DFT results

According to PBE0-D3(BJ)//ωB97X-D3(BJ), the gas-phase dissociative ionization e⁻ + WO(NMe2)2 → WO(NMe2) + NMe2⁺ (rearranged) + 2 e⁻ (remark: not checked against measurements) has a thermochemical threshold energy at 0 K of 9.88 eV.